Calculated properties

At the r2SCAN+rVV10 level, Sr2ThHfP4 (strontium thorium hafnium phosphide) [P2/m] shows a N_4d(EF) of Sr in states/(eV·Sr atom) of 0.005, a N_6d(EF) of Th in states/(eV·Th atom) of 0.006, a N_5f(EF) of Th in states/(eV·Th atom) of 0.007, a N_5d(EF) of Hf in states/(eV·Hf atom) of 0.007 and a N_3p(EF) of P in states/(eV·P atom) of 0.008.

At the r²SCAN level, SrIrGe3 (strontium iridium germanide) [I4mm] shows a N_4d(EF) of Sr in states/(eV·Sr atom) of 0.20, a N_5d(EF) of Ir in states/(eV·Ir atom) of 0.39, a N_4s(EF) of Ge in states/(eV·Ge atom) of 0.043 and a N_4p(EF) of Ge in states/(eV·Ge atom) of 0.26.

According to r²SCAN, Ni13Ir3 [Amm2] has a N_3d(EF) of Ni in states/(eV·Ni atom) of 1.13 and a N_5d(EF) of Ir in states/(eV·Ir atom) of 0.99.

At the r²SCAN level, ordered Ta0.7Nb0.3 [P2_1/m] shows a N_5d(EF) of Ta in states/(eV·Ta atom) of 1.04 and a N_4d(EF) of Nb in states/(eV·Nb atom) of 1.08.

At the r2SCAN+rVV10 level, ordered Ga0.5Al0.5Bi [I-42d] shows a N_4s(EF) of Ga in states/(eV·Ga atom) of 0.00, a N_4p(EF) of Ga in states/(eV·Ga atom) of 0.001, a N_3p(EF) of Al in states/(eV·Al atom) of 0.001, a N_6s(EF) of Bi in states/(eV·Bi atom) of 0.00 and a N_6p(EF) of Bi in states/(eV·Bi atom) of 0.005.

According to r²SCAN, the Ti-Ni-Al compound Ti3Ni2Al3 [P-62m] has a N_3d(EF) of Ti in states/(eV·Ti atom) of 1.14, a N_3d(EF) of Ni in states/(eV·Ni atom) of 0.61 and a N_3p(EF) of Al in states/(eV·Al atom) of 0.22.

At the r2SCAN+rVV10 level, As1 N2 Se2 [C2/m] shows a N_4s(EF) of As in states/(eV·As atom) of 0.34, a N_4p(EF) of As in states/(eV·As atom) of 0.029, a N_2p(EF) of N in states/(eV·N atom) of 0.004 and a N_4p(EF) of Se in states/(eV·Se atom) of 0.74.

According to r²SCAN, LaCu3Ge (lanthanum copper germanide) [Cmcm] has a N_5d(EF) of La in states/(eV·La atom) of 0.71, a N_4f(EF) of La in states/(eV·La atom) of 0.075, a N_3d(EF) of Cu in states/(eV·Cu atom) of 0.12, a N_4s(EF) of Ge in states/(eV·Ge atom) of 0.032 and a N_4p(EF) of Ge in states/(eV·Ge atom) of 0.51.

According to r²SCAN, the Yb-Ni-In compound YbNiIn4 [Cmcm] has a N_5d(EF) of Yb in states/(eV·Yb atom) of 0.34, a N_4f(EF) of Yb in states/(eV·Yb atom) of 0.86, a N_3d(EF) of Ni in states/(eV·Ni atom) of 0.35, a N_5s(EF) of In in states/(eV·In atom) of 0.055 and a N_5p(EF) of In in states/(eV·In atom) of 0.23.

At the r²SCAN level, Ta2Ni3Si [P63/mmc] shows a N_5d(EF) of Ta in states/(eV·Ta atom) of 0.82, a N_3d(EF) of Ni in states/(eV·Ni atom) of 0.40 and a N_3p(EF) of Si in states/(eV·Si atom) of 0.16.

At the r2SCAN+rVV10 level, PbEuBr4 (lead europium bromide) [R-3m] shows a N_6s(EF) of Pb in states/(eV·Pb atom) of 0.00, a N_6p(EF) of Pb in states/(eV·Pb atom) of 0.018, a N_5d(EF) of Eu in states/(eV·Eu atom) of 0.002, a N_4f(EF) of Eu in states/(eV·Eu atom) of 0.66 and a N_4p(EF) of Br in states/(eV·Br atom) of 0.003.

At the r²SCAN level, the Cr-Pd-Pt compound CrPd4Pt3 [Immm] shows a N_3d(EF) of Cr in states/(eV·Cr atom) of 1.47, a N_4d(EF) of Pd in states/(eV·Pd atom) of 1.31 and a N_5d(EF) of Pt in states/(eV·Pt atom) of 1.30.

According to r²SCAN, SrNi2As2 (strontium nickel arsenide) [I4/mmm] has a N_4d(EF) of Sr in states/(eV·Sr atom) of 0.39, a N_3d(EF) of Ni in states/(eV·Ni atom) of 0.78, a N_4s(EF) of As in states/(eV·As atom) of 0.032 and a N_4p(EF) of As in states/(eV·As atom) of 0.49.

At the r²SCAN level, La8 N3 O5 [R-3m] shows a N_5d(EF) of La in states/(eV·La atom) of 0.43, a N_4f(EF) of La in states/(eV·La atom) of 0.088, a N_2p(EF) of O in states/(eV·O atom) of 0.036 and a N_2p(EF) of N in states/(eV·N atom) of 0.040.

At the r²SCAN level, ordered Ba1.5Ca0.5Ag [C2/m] shows a N_5d(EF) of Ba in states/(eV·Ba atom) of 0.99, a N_3d(EF) of Ca in states/(eV·Ca atom) of 0.52 and a N_4d(EF) of Ag in states/(eV·Ag atom) of 0.024.

At the r²SCAN level, the Ag-Au-Zn compound Ag2AuZn5 [I4/mmm] shows a N_4d(EF) of Ag in states/(eV·Ag atom) of 0.031, a N_5d(EF) of Au in states/(eV·Au atom) of 0.055 and a N_3d(EF) of Zn in states/(eV·Zn atom) of 0.004.

According to r²SCAN, W3B2 (tungsten boride) [Immm] has a N_5d(EF) of W in states/(eV·W atom) of 0.53 and a N_2p(EF) of B in states/(eV·B atom) of 0.065.

At the r²SCAN level, the Sc-Pd-Zn-Ga compound Sc4PdZn2Ga [R-3m] shows a N_3d(EF) of Sc in states/(eV·Sc atom) of 0.80, a N_4d(EF) of Pd in states/(eV·Pd atom) of 0.18, a N_3d(EF) of Zn in states/(eV·Zn atom) of 0.014, a N_4s(EF) of Ga in states/(eV·Ga atom) of 0.007 and a N_4p(EF) of Ga in states/(eV·Ga atom) of 0.25.

According to r²SCAN, the Sr-Au-Al compound Sr3Au4Al2 [C2/m] has a N_4d(EF) of Sr in states/(eV·Sr atom) of 0.56, a N_5d(EF) of Au in states/(eV·Au atom) of 0.076 and a N_3p(EF) of Al in states/(eV·Al atom) of 0.93.

According to r²SCAN, Ni3Sn-type LaAl3 has a N_5d(EF) of La in states/(eV·La atom) of 0.51, a N_4f(EF) of La in states/(eV·La atom) of 0.068 and a N_3p(EF) of Al in states/(eV·Al atom) of 0.22.

According to r²SCAN, the Fe-Ga compound Fe3Ga4 [C2/m] has a N_3d(EF) of Fe in states/(eV·Fe atom) of 0.54, a N_4s(EF) of Ga in states/(eV·Ga atom) of 0.029 and a N_4p(EF) of Ga in states/(eV·Ga atom) of 0.16.

At the r2SCAN+rVV10 level, FrAmTe4 [P4/nbm] shows a N_6d(EF) of Am in states/(eV·Am atom) of 0.16, a N_5f(EF) of Am in states/(eV·Am atom) of 1.72, a N_5s(EF) of Te in states/(eV·Te atom) of 0.004 and a N_5p(EF) of Te in states/(eV·Te atom) of 0.24.

At the r²SCAN level, the Au-In-Ga-Sn compound Au3InGaSn [P2_1/m] shows a N_5d(EF) of Au in states/(eV·Au atom) of 0.071, a N_5s(EF) of In in states/(eV·In atom) of 0.093, a N_5p(EF) of In in states/(eV·In atom) of 0.36, a N_4s(EF) of Ga in states/(eV·Ga atom) of 0.11, a N_4p(EF) of Ga in states/(eV·Ga atom) of 0.28 and a N_5s(EF) of Sn in states/(eV·Sn atom) of 0.081.

According to r²SCAN, Sc5Ga2 [Ibam] has a N_3d(EF) of Sc in states/(eV·Sc atom) of 1.10, a N_4s(EF) of Ga in states/(eV·Ga atom) of 0.016 and a N_4p(EF) of Ga in states/(eV·Ga atom) of 0.25.